DFT results

Cd3HgSSeTe2 (space group Cm, No. 8)
functional: PBE0
remark: doubtful: it includes the strain energy of another functional's geometry
alloy formation enthalpy from the P-42m parent compounds Cd4SSeTe2 and Hg4SSeTe2: 2.172 meV per atom

MgBeZn2Te4 (space group R3m, No. 160), -0.8% biaxial strain parallel to (10-10)
functional: DFT-r2SCAN
wavenumber of the lowest-lying optical phonon at the Brillouin zone centre (negative if imaginary): 33.50 cm^-1

Ge3Si11 (space group R3m, No. 160), uniaxially strained by +1.6% along [1-100]
functional: DFT-r2SCAN
elastic strain energy: 2.727 meV per atom
applied uniaxial stress (σ > 0 for tension): 2.642 GPa

CaInAlGe2 (space group P3m1, No. 156)
functional: HISS
theoretical band gap Eg: 0.00 eV